Calculated properties

HCOOH(a) → HCO(a) + OH(a) on Ru(0001) precovered with 2.0 × 10¹⁴ CH2CHCHCH2/cm², 1.02 nm² cell by optB88-vdW//rev-vdW-DF2 (remark: the same calculation in rev-vdW-DF2 missed its lab check on clean surfaces' barriers; an adsorbed state may be short-lived) => reverse activation barrier from the separately adsorbed products 0.80 eV
H2_ads → 2 H_ads on Mo(321) (preadsorbed acac, 2.4 nm⁻²), 1.67 nm² cell, acac: acetylacetonate by rev-vdW-DF2 (remark: this method missed its lab check on clean surfaces' barriers) => reverse activation barrier from the separately adsorbed products 1.19 eV, energy of the transition state relative to the gas-phase reactant -0.33 eV